formula & space group & case & functional & remark & result \\
\hline
GeHfTa & P4/nmm & - & DFT-PBEsol & - & density of states within about 0.4 eV of the Fermi level 0.382 states/eV per atom \\
ordered Cd$_{0.75}$Zn$_{0.25}$S$_{0.5}$Se$_{0.5}$ & R3m & - & DFT-HSE06 & - & energy of formation -0.8 eV per atom \\
Cd$_4$Se$_5$TeZn$_2$ & Cm & - & PET-OMat-S (machine-learned potential) & - & shear modulus (Hill average) 17.72 GPa; Young's modulus (Hill average) 47.05 GPa; Poisson's ratio (Hill average) 0.328; longitudinal speed of sound in a polycrystal 3.607 km/s; transverse speed of sound in a polycrystal 1.827 km/s; elastic Debye temperature 199.0 K \\
LaSSbSr & R3m & cell parameters taken from SrLaAsS & HISS+SOC & - & calculated band gap 0.2 eV \\
InS$_3$Y & Cmc2$_1$ & - & PET-OMat-S+D3(BJ) (machine-learned potential) & - & shear modulus (Hill average) 13.50 GPa; Young's modulus (Hill average) 36.06 GPa; Poisson's ratio (Hill average) 0.336 \\
Bi$_2$Cd$_4$O & I4/mmm & - & DFT-HSE06 & without LO-TO splitting & top optical phonon 284 cm⁻¹ \\
BaMgZnGa2 & I-4m2 & +2% uniaxial strain along [110] & DFT-HSE06 & - & density of states within about 0.2 eV of the Fermi level 0.391 states/eV per atom; energy relative to the unstrained cell 1.669 meV/atom; uniaxial stress, positive in tension 1.127 GPa \\
ordered In$_{0.5}$Al$_{0.5}$P$_{0.5}$Sb$_{0.5}$ & R3m & ε$_{biax}$ = -2.4% in the (0001) plane & PBEsol+D3(BJ) & - & calculated band gap 0.0 eV \\
ordered In$_{0.25}$Ga$_{0.25}$Al$_{0.5}$Sb & P$\bar{4}$2m & - & DFT-r2SCAN & - & hole mass (harmonic mean over directions) 0.136 m_e \\
Ge (germanium) & Cmmm & - & DFT-HSE06 & - & calculated band gap 0.0 eV \\
La3YLu2Se3S3 & Cm & - & DFT-r2SCAN & - & energy of formation -2.2 eV per atom \\
Ni$_2$Sc$_2$Si & Immm & - & HSE12s & - & lowest optical phonon at the zone centre (negative if imaginary) 164.3 cm⁻¹ \\